Computed values

SiCl₄/α-cristobalite SiO₂(101) with 4.9 OCH₃ nm⁻², coverage 0.61 per nm², intact by rev-vdW-DF2//r²SCAN+rVV10 (remark: not checked against measurements; distant slab atoms move, so it may depend on the cell's size; at best metastable, as a reacted form is lower in r2SCAN+rVV10) -> adsorption energy (negative if bound) -0.29 eV
H-transfer step from adsorbed SiH₂Cl₂ to the Ni(111) surface, SiH₂Cl₂* → SiHCl₂* + H* by harmonic transition-state theory on r²SCAN+rVV10//rev-vdW-DF2 (remark: the same calculation in rev-vdW-DF2 missed its lab check on barriers; it probably has a faster way to split; no saddle, as the path falls straight to the products; a reactant or product has no intact minimum) -> log10 of the backward rate constant in s⁻¹ (300 °C, per site at unit coverages) 11.0
a single Rh adatom on Rh(111) with Zn in a quarter of its top layer by RPBE (remark: not checked against measurements; the added element's arrangement is assumed) -> hopping diffusion barrier in the easiest direction 0.381 eV
amorphous In-Ga-Zn oxide (In:Ga:Zn = 1:3:2), O atom (bonded to 1 Ga and 2 Zn; to 1 Ga and 3 Zn without the defect; 1.80 Å from the defect) at an O vacancy holding one H (charge +1; as H on metal; the missing O was bonded to 1 In, 1 Ga and 2 Zn; nearest metals Ga at 1.8 Å, Zn at 1.9 Å, In at 2.4 Å, Zn at 2.6 Å and Ga at 3.6 Å) by HSE06 on r²SCAN geometries (remark: such values missed their lab check; a learned potential made the glass) -> quadrupole coupling C_Q of ¹⁷O 4.48 MHz
amorphous HfO₂ (6.7 OH/nm²), etch step *Hf + *OH + HI(g) → *Hf-I + H2O(g) (HI turning OH into H2O), 1.19 nm² cell by ωB97M-V//r²SCAN+rVV10 (remark: not checked against measurements; no saddle was found; one patch of a glass that a learned potential made) -> overall barrier (largest rise from any state to a later one, desorption included) 0.77 eV
Si(111) with a single hydrogen atom chemisorbed on each first-layer silicon atom, etch step (*Si)3Si(OH) + HF(g) → (*Si)2SiF(OH) + *SiH (HF breaking the Si-Si back bond), 1.15 nm² cell by r²SCAN+rVV10 -> Si-F distance at the transition state (a bond that the reaction forms) 2.11 Å, Si-H distance at the transition state (a bond that the reaction forms) 1.68 Å, F-H distance at the transition state (a bond that the reaction breaks) 1.35 Å, Si-Si distance at the transition state (a bond that the reaction breaks) 2.70 Å, lower bound on the transition state's imaginary frequency 805 cm-1
reduced-density amorphous InGaZnO₄ (ρ = 5.53 g cm⁻³), In atom (bonded to 5 O; 2.94 Å from the defect) at interstitial H (charge -1; as H on metal; nearest metals In at 1.7 Å, Ga at 2.9 Å, In at 2.9 Å, Ga at 3.4 Å and Ga at 3.5 Å) by r²SCAN (remark: such values missed their lab check, which had only other elements; a learned potential made the glass; usually not the lowest form at this charge; includes a lasting rearrangement of the glass) -> quadrupole coupling C_Q of ¹¹⁵In -193 MHz, field-gradient asymmetry η 0.70
wurtzite GaN with Sc on 58.3% of the cation sites, stress-free, one quasi-random Sc28Ga20N48 cell, uniform polarization reversal through the layered hexagonal structure by GGA-PBEsol (remark: not checked against measurements) -> switching barrier 20.7 meV per formula unit, energy of the reversed state relative to the start, with the dopants left in place 2.1 meV per formula unit
gas-phase reaction GaEt3(PH3) → GaEt3 + PH3 by a collision-limit estimate on ωB97M(2)//PBE0-D3(BJ) (remark: not checked against measurements; at the collision or kT/h limit) -> log10 of an upper bound on the high-pressure rate constant in s⁻¹ (200 °C) 13.0
the 180° domain wall on (010) in polar orthorhombic (Pca21) Hf0.929La0.036Ta0.036O2, with the tetragonal pattern reversed and the polar layers in register, which is locally Pbca, one random arrangement of 168 sites by r²SCAN on r²SCAN+rVV10 geometries (remark: not checked against measurements) -> wall energy -45 mJ/m²
4H-SiC, W replacing Si, on the 2a site with 4 C neighbours at a mean 1.88 Å by r²SCAN with HSE06 band edges -> highest stable charge 2 e, lowest stable charge 0.00 e
SiBr₂Cl(a) → SiBr₂(a) + Cl(a) on the Si-terminated (101̄2) face of TaSi₂ by RPBE//rev-vdW-DF2 -> activation barrier from the adsorbed reactant 0.04 eV
gas-phase reaction MoCl5 + HF → MoFCl4 + HCl by PBE0-D3(BJ) (remark: not checked against measurements; the barrier from the reactants' complex may be much higher) -> activation enthalpy at 298 K (one step, from separated reactants) 20.2 kJ/mol, activation entropy at 298 K and 1 bar (one step, from separated reactants) -140 J/(mol K)
H-transfer step from adsorbed SiH₂ to the Mo(111) surface, SiH₂* → SiH* + H* by rev-vdW-DF2 (remark: not checked against measurements) -> reaction energy (each species adsorbed separately) -0.32 eV
t-HfO₂:Y (P42/nmc) with 12.5% Y on the cation sublattice and 3.12% charge-compensating V_O on the O sublattice, stress-free, one quasi-random Hf28Y4O62 cell by DFT-LDA (remark: not checked against measurements; the tetragonal cell is distorted, and is tetragonal only on average; the cell is held, and may deform if free) -> mean optical permittivity 5.05
an extra Cu atom in amorphous Ge2As3Se5, charge 0, mean over cells' lowest sites by r²SCAN+rVV10 on r²SCAN geometries (remark: not checked against measurements; a learned potential made the glass; the guest binds to a flaw of the glass in some cells; charge or spin leaves the guest in some cells) -> solution energy (against bulk Cu) 0.22 eV, solution energy (against a free Cu atom) -3.92 eV
clean W(110) single-crystal surface, ordered monolayer of the alkyne C14H26 (R-C≡CH → RCC* + ½ H2, R = dodecyl) by rev-vdW-DF2 (remark: this kind of calculation missed its lab check) -> packing density with the lowest energy per molecule (out of 3.54, 4.04 and 4.72) 3.54 molecules/nm²
a-SiN:H with 20 at.% H (Si₄₄N₆₂H₂₆ model), one Ne atom, at one cell's bottleneck, in a ring of 6 Si and 6 N atoms, centred 1.18 Å from the nearest atom of the undisturbed glass, closest contact Ne to H 1.85 Å by r²SCAN on r²SCAN+rVV10 geometries (remark: not checked against measurements; the glass is a bond-switching model) -> barrier to permeation (highest point of the easiest path through the glass, relative to the free gas) 1.99 eV, barrier to diffusion (highest point of the easiest path through the glass, relative to the lowest site) 2.05 eV
gas-phase dissociative electron attachment e⁻ + TaCl4(OSiMe3) → TaCl4 + OSiMe3⁻ by PBE0-D3(BJ)//ωB97X-D3(BJ) (remark: not checked against measurements) -> thermochemical threshold energy at 0 K 2.09 eV
amorphous 2:1:3 indium-gallium-zinc oxide, O atom (neighbours Zn at 1.86 Å (which has 3 O), In at 2.15 Å (6 O), In at 2.17 Å (6 O), In at 2.31 Å (5 O); 2.54 Å from the defect) at an O vacancy (charge 0; the missing O was bonded to 2 In, 1 Ga and 1 Zn; nearest metals Ga at 1.7 Å, In at 2.1 Å, In at 2.4 Å, Zn at 2.7 Å and Zn at 2.9 Å) by r²SCAN (remark: not checked against measurements; a learned potential made the glass; it may ionize in a larger cell; with the core hole its sign may differ) -> initial-state O 1s binding-energy shift (relative to its element's mean in the defect-free film) 0.47 eV, initial-state O 1s binding-energy shift (relative to the same atom without the defect) 0.34 eV
gaseous LaCl2⁺, singlet, cation of: lanthanum dichloride by ωB97X-D3(BJ) -> La-Cl distance (center to ligand) 2.485 Å, Cl-La-Cl angle 110 degrees
HfZrO4 in Pc, Al on Zr's site, polar orthorhombic phase, Hf and Zr in alternate (001) planes, charge +1, spin 1, about C1 symmetry by r²SCAN on HSE06 geometries (remark: a lower, rearranged state exists) -> net spin on all the Al atoms -0.01 electrons, net spin on all the Hf atoms -0.04 electrons, net spin on all the O atoms 2.07 electrons, net spin on all the Zr atoms -0.01 electrons
gaseous SrI, name: strontium monoiodide by CCSD(T)//ωB97X-D3(BJ) (remark: not checked against measurements; the neutral has a lower form) -> vertical ionization energy 5.58 eV, adiabatic ionization energy 5.63 eV, adiabatic electron affinity 1.37 eV
amorphous In-Ga-Zn oxide (In:Ga:Zn = 4:2:3), O atom (neighbours Zn at 1.88 Å (which has 4 O), In at 2.05 Å (4 O), In at 2.17 Å (6 O); 2.76 Å from the defect) at interstitial H (charge -1; as H on metal; nearest metals In at 2.0 Å, In at 2.0 Å, In at 2.3 Å, Zn at 3.0 Å and Zn at 3.0 Å) by r²SCAN ΔSCF (remark: not checked against measurements; a learned potential made the glass; usually not the lowest form at this charge; includes a lasting rearrangement of the glass; without the cell's charged background, about 0.2 eV higher per unit of positive charge) -> core-level O 1s binding-energy shift (relative to its element's mean in the defect-free film) -0.81 eV
the gas-phase dissociation YCl3(NH3) → YCl3 + NH3 by B2GP-PLYP-D3(BJ)//ωB97X-D3(BJ) (remark: not checked against measurements) -> bond dissociation energy at 0 K 1.52 eV
ZrO₂:Ti (Pca2₁, Ti on 6.25% of cation sites), clamped to the polar phase's (001) plane at +1% biaxial strain, in its own lowest orientation, one quasi-random Zr30Ti2O64 cell by GGA-PBEsol (remark: not checked against measurements) -> energy relative to the polar Pca21 film -3.8 meV per formula unit
H* + Nb(CH₃)₃Cl₂* → CH₄* + Nb(CH₃)₂Cl₂* on Si-terminated NbSi₂(101̄2) by rev-vdW-DF2 -> Nb-C distance in the transition state (breaking bond) 2.48 Å, C-H distance in the transition state (forming bond) 1.69 Å, magnitude of the transition state's imaginary frequency (rigid slab) 735 cm-1, net Bader charge on the adsorbate in the transition state -1.06 e, zero-point correction to the forward barrier -0.02 eV
an O vacancy near the interface of amorphous HfO2 on amorphous InGaZn4O7, 5.5 Å into the amorphous HfO2 from interface 2, total charge +2, reaction: H in the O vacancy + H on a nearby anion → the vacancy + H2 by r²SCAN (remark: one path at one site in one model; the H2 is bound to the site; more than one step, with one saddle converged; not checked against measurements) -> reverse barrier 0.37 eV
the reactant complex of the gas-phase silylation RhCl(CO)2 + Si2Cl6 → Rh(SiCl3)(CO)2 + SiCl4, singlet by PBE0-D3(BJ)//ωB97X-D3(BJ) (remark: not checked against measurements) -> enthalpy at 298 K relative to the separated reactants -64.2 kJ/mol
adlayer of atomic Mo on Mo/N-terminated β-Mo2N(001), 1.08 nm² cell by rev-vdW-DF2 -> work function (0.9 per nm²) 3.90 eV, mean Bader charge per adsorbate (0.9 per nm²) -0.07 e
CaPd₂As₂ in I4/mmm, tetragonal, r2SCAN structure by r²SCAN + Boltzmann transport with a constant mean free path (remark: this method missed its lab check; the bands' parts of the mean Hall coefficient nearly cancel, so unequal scattering could change even its sign) -> ordinary weak-field Hall coefficient at 295 K (negative if electron-like) (field along a) -0.423 ×10⁻¹⁰ m³/C, ordinary weak-field Hall coefficient at 295 K (negative if electron-like) (field along c) -0.395 ×10⁻¹⁰ m³/C, ordinary weak-field Hall coefficient at 295 K (negative if electron-like) (averaged over directions) -0.414 ×10⁻¹⁰ m³/C
isolated neutral F–I diatomic system, lowest electronic state found, head-on collision, by centre-of-mass energy by scalar-relativistic CCSD(T) (remark: not checked against measurements) -> distance of closest approach (at 1000 eV) 0.4893 Å, distance of closest approach (at 3000 eV) 0.3218 Å